Task: estimate the ωB97X-D3(BJ) result for the transition state of the gas-phase protolysis Sn(CH3)4 + HCl → Sn(CH3)3Cl + CH4 (singlet path).
Answer: length of the developing hydrogen–carbon bond 1.35 angstrom and Mayer bond order (MBO) of the H–C bond being formed 0.42

Task: estimate the rev-vdW-DF2//r2SCAN+rVV10 result for the etch step (*O)3SiF + HF(g) + H2O(g) → (*O)2SiF2 + *OH + H2O(g) (HF breaking the Si-O back bond, with H2O as the proton's relay) on α-cristobalite SiO$_{2}$(101) with a surface NH$_{2}$ density of 4.9 nm⁻² (in-plane cell area of 1.63 nm²) (remark: not checked against measurements; a better way to the gas may need less; the surface is metastable, as it has a lower form).
Answer: E$_{des}$ of the gaseous product 0.43 eV

Task: estimate the HSE06 result for a V_O–2F complex near the o-Hf$_{0.5}$Zr$_{0.5}$O$_{2}$(100)/a-Al$_{2}$O$_{3}$ interface (0.7 angstroms inside the Al$_{2}$O$_{3}$ (amorphous) from interface 1) (remark: one site in one model; shallow levels aren't counted).
Answer: lowest-formation-energy charge state at the VBM of orthorhombic Hf$_{0.5}$Zr$_{0.5}$O$_{2}$ 2 e and lowest-energy charge state with the Fermi level at the conduction-band minimum of orthorhombic Hf$_{0.5}$Zr$_{0.5}$O$_{2}$ 0.00 e

Task: estimate the r2SCAN result for an additional H atom in a-Ta$_{75}$Si$_{25}$ (one supercell, highest-energy transition state of the easiest percolating path, with Ta atoms at 1.84, 1.87 and 1.87 Å) (remark: a learned potential made the glass).
Answer: ν$_{imag}$ of H, frozen host, lowest of three modes 733 cm⁻¹, middle of the three H normal-mode frequencies in a rigid host 1345 cm⁻¹ and H vibrational frequency (frozen host, highest of three modes) 1950 cm⁻¹

Q: What does HSE06 on r2SCAN geometries give for InN (P63mc) with O on 2.78% of the N sites (8.9×10²⁰ cm⁻³) (periodic array of neutral dopants, at the undoped r2SCAN lattice, no spin-orbit coupling) (remark: this method missed its lab check)?
A: The Burstein–Moss shift of the undoped host at the same electron concentration in the rigid-band approximation is 1.732 eV, the optical effective mass for the same electron doping modeled by a rigid Fermi-level shift in the undoped host is 0.383 m_0 and the unscreened plasma frequency ħω_p (rigid-band model of the undoped host, same electron density) is 1.79 eV.

Q: What does r2SCAN+rVV10 give for a single Co adatom on Cr-substituted Ta(110) (Cr in 1/4 of the top layer) (remark: not checked against measurements; functionals disagree on its spin; the added element's arrangement is assumed)?
A: The adatom migration barrier for hopping in the most favorable direction is 0.728 eV and the E$_{a}$ for exchange with a surface atom is 1.054 eV.

Task: estimate the r2SCAN result for polar orthorhombic (Pca21) Hf$_{0.5}$Zr$_{0.5}$O$_{2}$ with Ba on 3.12% of the cation sites and compensating vacancies on 1.56% of the O sites ((001) film, +1% biaxial strain, Zr$_{16}$Hf$_{15}$BaO$_{63}$ SQS cell, homogeneous polarization switching via the tetragonal phase) (remark: not checked against measurements; the tetragonal structure is distorted).
Answer: ΔE between final and initial polarization states, E$_{final}$ − E$_{initial}$, with dopants kept on their original sites 42.9 meV per formula unit and ferroelectric polarization P$_{s}$ along c, half of the total reversal 2P_s 41.9 μC/cm²

Q: What does HSE06 on r2SCAN geometries give for an In atom (bonded to 6 O; 3.97 Å from the defect) at an O vacancy with one H 2.3 Å away (charge -1; as H on metal; the missing O was bonded to 1 In, 1 Ga and 1 Zn; the metals nearest to the vacant site are Ga at 1.6 Å, In at 1.8 Å, Zn at 2.6 Å, Zn at 2.9 Å and Ga at 3.4 Å) in a-In–Ga–Zn–O with cation ratio In:Ga:Zn = 2:1:1 (remark: such values missed their lab check, which had only other elements; a learned potential made the glass; metals trap two of the electrons, and in HSE06 such forms are almost never as stable as charge +1)?
A: The quadrupole coupling constant C_Q of ¹¹⁵In is 265 MHz.

Q: What does r2SCAN give for a Zn atom (bonded to 4 O; to 5 O without the defect; 3.97 Å from the defect) at interstitial H (charge -1; as H on metal; nearest metals Ga at 1.6 Å, Zn at 1.7 Å, Zn at 2.7 Å, Ga at 2.7 Å and Ga at 3.2 Å) in amorphous Ga-Zn oxide (Ga:Zn = 1:1) (remark: such values missed their lab check; a learned potential made the glass; usually not the lowest form at this charge; includes a lasting rearrangement of the glass)?
A: The ⁶⁷Zn NMR quadrupolar coupling parameter C_Q is 14.8 MHz and the EFG asymmetry parameter η is 0.78.

Q: What does HSE06 on r2SCAN geometries give for a Zn atom (bonded to 3 O; to 4 O without the defect; 2.40 Å from the defect) at an O vacancy with one H 3.8 Å away (charge -1; as H on metal; the missing O was bonded to 2 Ga and 1 Zn; the metals nearest to the vacant site are Zn at 1.7 Å, Ga at 1.8 Å, Zn at 2.1 Å, Zn at 2.4 Å and Zn at 2.8 Å) in amorphous Ga-Zn oxide (Ga:Zn = 1:2) (remark: such values missed their lab check; a learned potential made the glass; metals trap two of the electrons, and in HSE06 such forms are almost never as stable as charge +1)?
A: The ⁶⁷Zn NMR quadrupolar coupling parameter C_Q is 47.3 MHz.

Task: estimate the PBEsol result for Zr diffusion along the coincidence interface of Mo(110) with Ti-terminated TiN(111) (matched at 14:13 surface cells, rotated by 0.8°, TiN strained by 0.2% and -2.7%) (remark: the same calculation in r2SCAN missed its lab check; an idealized interface).
Answer: energy difference between substitutional Zr and the most stable state of Zr there 0.00 eV and energy difference between the substitutional Zr–vacancy pair on Mo sites and the most stable state of Zr there 2.41 eV

Q: What does HSE06 at r2SCAN's lattice give for the $\mathrm{As_{Ga}}$–$\mathrm{B_{Ga}}$ center in GaAs (gallium(III) arsenide) (charge +1, Cs symmetry, local vibrational mode: the 3rd highest of 3)?
A: The ω$_{harm}$ (64-site cell, 1 k-point) is 521 cm⁻¹.

Task: estimate the HSE06 result for monoclinic Hf$_{0.5}$Zr$_{0.5}$O$_{2}$ of space group P21/c doped with Sc at a 3.12% cation-site fraction and F at a 1.56% anion-site fraction (zero stress, one Zr$_{16}$Hf$_{15}$ScO$_{63}$F special quasirandom structure (SQS)).
Answer: mean strain-clamped static permittivity, electronic plus ionic 17.9, lowest principal low-frequency permittivity at constant strain, electronic plus ionic 15.2, intermediate principal value of the clamped static dielectric tensor 18.5 and largest principal static ε$_{r}$ at constant strain 20.1

Q: What does HSE06 give for the $\mathrm{Mg_{Si}}$–$\mathrm{Ti_{Si}}$ center in β-trisilicon tetranitride (lowest-energy structure taken separately for each charge) (remark: not checked against measurements)?
A: The trap level E$_{t}$ − E$_{v}$ (-2/-1) is 1.32 eV, the ∂(ε(-1/-2) − E$_{VBM}$)/∂P is 1 meV/GPa and the d(E$_{C}$ − E$_{T}$)/dp, -1/-2 level is 13 meV/GPa.

Task: estimate the r2SCAN ΔSCF on r2SCAN+rVV10 geometries result for a surface Ga atom (bonded to 3 O, and to F of the adsorbate; 0.1 Å below the adsorbate-free surface's top heavy atom) beside reacted SiF4 (split into F3Si (on Ga and O) and F (on Ga)) on pristine β-Ga$_{2}$O$_{3}$(010) (adsorbate coverage of 0.73 per nm²) (remark: its lab check passed, but had no case like this; the surface is metastable, as it has a lower form; other products may be lower).
Answer: Ga 2p3/2 CLS relative to the substrate component 0.16 eV, Ga 2p3/2 CLS in the initial-state approximation, relative to the substrate peak -0.05 eV and Ga 2p3/2 final-state shift vs. the substrate line 0.21 eV

Q: What does r2SCAN give for Cr dissolved in Ni$_{2}$Al$_{3}$ in P$\bar{3}$m1, #164 (chemical-potential range limited by precipitation of the pure elements or by vacancies forming spontaneously, without other compounds as competing phases) (remark: this method missed its lab check; this route is in doubt)?
A: The Q (V_Ni mechanism, equilibrium, Ni-rich, from the most stable site) is 5.96 eV, the Ni-rich equilibrium activation enthalpy of diffusion via V_Al, with its most stable site as the zero of energy is 2.86 eV, the Al-rich equilibrium activation enthalpy of diffusion via V_Ni, with its most stable site as the zero of energy is 2.83 eV and the Q (V_Al mechanism, equilibrium, Al-rich, from the most stable site) is 5.06 eV.

Q: What does PBEsol on r2SCAN geometries give for palladium diffusion via vacancies in Ti$_{2}$CN in I4$_{1}$/amd, #141 (ordered-alloy cell, substitutional defect at Ti as a complex with a Ti monovacancy) (remark: not checked against measurements)?
A: The binding energy of the solute–vacancy pair (positive values mean binding) is 0.25 eV.

Q: What does RPBE on r2SCAN geometries give for substitutional magnesium on an tantalum site in a-Ta$_{75}$Si$_{25}$ (mean across local environments, one per site) (remark: not checked against measurements; a learned potential made the glass)?
A: The substitution energy relative to bulk Mg and bulk Ta is 1.07 eV.

Task: estimate the HISS result for a vacancy of O in rutile GeO2 in P42/mnm (net spin 1 μB at charge +1 and 0 μB at charge 0) (remark: one charge is never the lowest (negative U)).
Answer: offset ΔQ of the potential energy curve minima for charge states +1 and 0 2.86 amu^½ Å and max. atomic displacement, +1/0 0.24 angstrom

Task: estimate the ωB97X-D3(BJ) result for the product complex for the gas-phase abstraction reaction RhH(PF$_{3}$)$_{4}$ + NH$_{2}$ → Rh(PF$_{3}$)$_{4}$ + NH$_{3}$ (spin multiplicity 2).
Answer: entropy minus the summed entropies of the isolated reactants, all at 1 bar and 298 K -110.7 J/(mol K), r_Rh–N (extra reactant–reactant bond) 2.70 angstrom, Mayer bond order of the additional Rh–N bond between the two reactants 0.17, sum of Hirshfeld atomic charges Σq over the fragment from reactant 1 0.00 e and summed atomic spin populations Σρ_spin of the reactant 1 fragment 0.88

Q: What does r2SCAN+rVV10 with HSE06 band edges give for $\mathrm{K_{Al}}$ in Al$_{4}$Sb$_{3}$As in P$\bar{4}$3m, #215 (ordered phase of the alloy) (remark: a further charge may be stable)?
A: The most positive stable charge is 1 e and the lowest stable charge state q is -2 e.

Task: estimate the RPBE on r2SCAN geometries result for Co dissolved in IrO$_{2}$ (iridium dioxide) in P4$_{2}$/mnm, #136 (chemical-potential range limited by precipitation of the pure elements or by vacancies forming spontaneously, without other compounds as competing phases) (remark: not checked against measurements).
Answer: activation energy for interstitial diffusion at equilibrium under Ir-rich conditions, referenced to the most stable site 3.48 eV and activation energy for interstitial diffusion at equilibrium under O-rich conditions, referenced to the most stable site 5.30 eV

Q: What does r2SCAN+rVV10 give for a supported 3-atom Mg cluster on bare NiSi(010) (Pnma, shortest axis along b) (most stable flat-lying geometry) (remark: the thin slab distorts; the surface is metastable, as it has a lower form)?
A: The closest Mg···Mg contact within the cluster is 3.18 angstrom, the d$_{min}$ to surface Ni is 2.51 angstrom, the total Bader charge of the cluster is 4.35 e, the net spin magnetization of the cluster by Hirshfeld partitioning is 0.0 μ_B and the adhesion energy relative to the free cluster frozen in its supported geometry (positive = bound) is 7.68 eV.

Task: estimate the HSE06 on r2SCAN geometries result for an O atom (bonded to 2 In and 1 Ga; 2.71 Å from the defect) at an O vacancy holding one H (charge +1; as H on metal; the missing O was bonded to 3 In and 1 Ga; nearest metals In at 2.0 Å, In at 2.1 Å, Ga at 2.4 Å, In at 2.6 Å and In at 3.8 Å) in amorphous In-Ga oxide (In:Ga = 1:1) (remark: such values missed their lab check; a learned potential made the glass).
Answer: ¹⁷O NMR quadrupolar coupling parameter C_Q 5.66 MHz

Q: What does HSE06 on r2SCAN geometries give for an O atom (bonded to 3 Ga and 1 Zn; 2.96 Å from the defect) at an O vacancy with one H 2.0 Å away (charge -1; as H on metal; the missing O was bonded to 2 Ga and 2 Zn; the metals nearest to the vacant site are Ga at 1.5 Å, Zn at 1.6 Å, Ga at 2.0 Å, Zn at 2.7 Å and Zn at 2.8 Å) in amorphous ternary oxide containing gallium and zinc in a mole ratio of 2 to 1 (remark: such values missed their lab check; a learned potential made the glass; metals trap two of the electrons)?
A: The ¹⁷O NMR quadrupolar coupling parameter C_Q is -2.11 MHz.

Task: estimate the r2SCAN+rVV10 result for one Kr atom in amorphous GeSe2 (at one cell's bottleneck, centred 2.55 Å from the nearest atom of the undisturbed glass, closest contact Kr to Se 3.06 Å) (remark: not checked against measurements; a learned potential made the glass).
Answer: bottleneck energy of the easiest permeation path through the glass, relative to the permeant in vacuum 0.96 eV, migration energy E$_{m}$ (deepest site to the peak of the lowest-barrier path across the glass) 1.20 eV and ZPE correction to the permeation barrier 0.01 eV

Task: estimate the DD-PBE0 on HSE06 geometries result for $\mathrm{Mg_{Si}}$ in 3C-carborundum (3C polytype, charge +1, spin 3/2, about Td symmetry, nucleus: Si with 4 C at 1.88 to 1.89 Å, 3.58 Å from the atom with the most spin, mean of 6 alike) (remark: the isotropic part lacks core polarization).
Answer: isotropic hyperfine constant a(²⁹Si) 0.61 MHz and anisotropic ²⁹Si hyperfine constant b (A∥ = a + 2b) -0.11 MHz

Task: estimate the r2SCAN+rVV10 result for a surface Ga atom (bonded to 3 N, and to O of the adsorbate; 0.1 Å below the adsorbate-free surface's top heavy atom) beside intact adsorbed hexafluoroacetylacetone (enol) on pristine GaN(10$\bar{1}$0) (adsorbate coverage of 1.01 per nm²) (remark: at best metastable, as a reacted form is lower).
Answer: smallest bonded Ga–N distance 1.86 angstrom, longest Ga–N bond 1.93 angstrom and interatomic distance of the Ga-O bond (substrate to adsorbate) 1.96 angstrom

Q: What does rev-vdW-DF2 give for the reaction Ni(dmap)2* → Ni(CH3N(CH3)CH2C(CH3)O)(dmap)* + H* on Ni(111) (dmap: 1-dimethylamino-2-propoxide) (remark: this method missed its lab check)?
A: The activation energy from the adsorbed reactant is 0.79 eV and the transition-state energy referenced to the vapour-phase reactant is -1.49 eV.

Task: estimate the harmonic transition-state theory on RPBE//rev-vdW-DF2 result for the reaction IrO(MeCp)* → Ir(MeCp)* + O* on Ir(211) (remark: an adsorbate's ring lies on the surface, and has nearly left its metal).
Answer: base-10 logarithm of the forward reaction rate constant in s⁻¹ at 200 °C 8.5, base-10 logarithm of the forward reaction rate constant in s⁻¹ at 300 °C 9.3 and base-10 logarithm of the forward reaction rate constant in s⁻¹ at 400 °C 9.8

Q: What does HSE06 give for an In vacancy near the interface of Al2O3 on cation-terminated In0.5Ga0.5As(001) (9.3 Å into the In0.5Ga0.5As from interface 2, the lower cation-terminated (001) face of In0.5Ga0.5As against Al2O3, at a site bonded to 4 As) (remark: one site in one model)?
A: The integrated spin density in charge state -1 is 2 μ_B, the shortest As–As internuclear distance across the vacancy with defect charge q = -1 is 3.53 angstrom and the largest Hirshfeld-projected spin on any one atom, an As atom, charge state -1 is 0.52 μ_B.

Q: What does r2SCAN give for a Zn atom (bonded to 5 O; to 4 O without the defect; 3.09 Å from the defect) at an O vacancy with one H 2.8 Å away (charge -1; as H on metal; the missing O was bonded to 3 Ga; the metals nearest to the vacant site are Ga at 1.5 Å, Ga at 1.6 Å, Ga at 2.3 Å, Ga at 2.9 Å and Ga at 3.1 Å) in amorphous Ga-Zn oxide (Ga:Zn = 5:1) (remark: not checked against measurements; a learned potential made the glass; metals trap two of the electrons; without the cell's charged background, about 0.2 eV higher per unit of positive charge; with the core hole its sign may differ)?
A: The initial-state Zn 1s core-level binding energy shift relative to the Zn average in the defect-free film is 0.01 eV and the initial-state Zn 1s core-level binding energy shift relative to the same atom in the defect-free structure is -0.03 eV.